With HSE06+D3(BJ), we obtain for a near-interface hydrogen interstitial in a-Al2O3/ML-MoS2 (0.4 Å inside a-Al2O3 from interface 1, coordinated by 1 O (q = +1) or 1 S (q = -1)) (remark: one site in one model; shallow levels aren't counted) a stable charge across the gap of monolayer MoS2 of 1 e.